Computed values

Formula & Space group & Case & Theory & Remark & Result \\
\hline
amorphous In-Ga-Zn oxide (In:Ga:Zn = 1:1:4) & - & Zn atom (bonded to 4 O; 2.48 Å from the defect) at an O vacancy (charge 0; the missing O was bonded to 1 In, 1 Ga and 1 Zn; nearest metals Ga at 1.4 Å, In at 1.8 Å, Zn at 2.5 Å, In at 3.5 Å and In at 3.5 Å) & HSE06 on r2SCAN geometries & such values missed their lab check; a learned potential made the glass & ⁶⁷Zn NQCC (C_Q) 19.8 MHz \\
wurtzite AlN & P6$_3$mc & nickel dopant on an aluminum site (NiAl), spin state with total moment 2 μB for defect charge +1 and 3 μB for defect charge 0 & r2SCAN & this method missed its lab check & (0/+1) charge transition level above the VBM 0.09 eV; (0/+1) charge transition level below the CBM 4.81 eV \\
gaseous BOCl2⁻ & - & singlet, anion of: dichlorooxoboron & ωB97X-D3(BJ) & - & ZPE 0.245 eV \\
gaseous Ti(CH2Ph)(NMe2)3 & - & - & PBE0-D3(BJ) & - & permanent dipole moment 2.33 D; orbital energy of the HOMO -5.61 eV; calculated E$_{gap}$ (HOMO-LUMO) 4.99 eV; zero-point vibrational energy (ZPVE) 953.0 kJ/mol; standard molar entropy S°_m(298 K) 636 J/(mol K); harmonic frequency of the strongest IR band 2975 cm-1 \\
MeOH adsorbed on bare wurtzite ZnO(10-10) & - & molecular adsorbate, areal density 0.75 nm⁻² & r2SCAN+rVV10 & - & energy cost of deforming the surface to its adsorbed geometry 0.25 eV; adsorbate contribution to the deformation energy 0.10 eV; E$_{int}$ between the deformed adsorbate and surface -1.79 eV; ΔE$_c$,nl on adsorption (nonlocal dispersion term) -0.19 eV; change in zero-point energy upon adsorption 0.06 eV; harmonic wavenumber of the highest-frequency adsorbate mode 3107 cm-1 \\
the reaction BCl3* → BCl2* + Cl* on Mo(111) & - & - & harmonic transition-state theory on rev-vdW-DF2 & this method missed its lab check on barriers & log10(k$_f$/s⁻¹) at 200 °C 12.3; log10(k$_f$/s⁻¹) at 300 °C 12.4; log10(k$_f$/s⁻¹) at 400 °C 12.5; log10 of the backward rate constant in site⁻¹ s⁻¹ at 300 °C and unit coverages 7.6; log10 of the reactive uptake coefficient per gas-surface collision at T = 300 °C 0.0 \\
CH$_3$CHCH* → CH$_2$CHCH* + H* on Co/Si-terminated CoSi$_2$(110) & - & - & RPBE//rev-vdW-DF2 & not checked against measurements & energy of reaction with all species adsorbed separately 0.26 eV \\
one In atom on free-standing graphene with a 555-777 divacancy & - & - & rev-vdW-DF2 on r2SCAN+rVV10 geometries & the same calculation in r2SCAN+rVV10 missed its lab check & binding energy at the most stable site, relative to the free atom (positive = bound) 2.19 eV; energy of the transition state for crossing the sheet, with the free atom as zero 5.21 eV; energy at the most stable site relative to an adatom on the pristine sheet -1.24 eV; energy difference between the penetration transition state and an adatom on the pristine sheet, positive if the transition state is higher 6.16 eV \\
Al & Fm-3m & vacancy of Al, in the lowest form on its migration path & RPBE & the same calculation in PBEsol missed its lab check & elastic dipole P, with P$_{ij}$ = P δ$_{ij}$ (positive for expansion of the host) -2.2 eV \\
Ru & P6$_3$/mmc & exchange of a solute V atom with a neighboring Ru vacancy, hop length 2.7 Å, hop vector (1, 1, 0) in units of the lattice vectors a, b, c & PBEsol & not checked against measurements & migration barrier 1.44 eV \\
hydroxyl-terminated MgO(111) with 13.1 bridging OH groups per square nanometer & - & surface O atom (bonded to 6 Mg; 2.3 Å below the surface's top heavy atom; one of 12 alike) & PBEsol ΔSCF on r2SCAN+rVV10 geometries & - & binding energy E$_b$ of the oxygen 1s level with respect to the vacuum level on a scale anchored to one measured peak 532.36 eV \\
bare m-HfO$_2$($\bar{1}$11) with adsorbed GeH$_4$ & - & molecular adsorbate, areal density 0.76 nm⁻² & r2SCAN+rVV10 & - & energy cost of deforming the surface to its adsorbed geometry 0.03 eV; adsorbate contribution to the deformation energy 0.01 eV; E$_{int}$ between the deformed adsorbate and surface -0.52 eV; ΔE$_c$,nl on adsorption (nonlocal dispersion term) -0.22 eV; change in zero-point energy upon adsorption 0.05 eV; harmonic wavenumber of the highest-frequency adsorbate mode 2202 cm-1 \\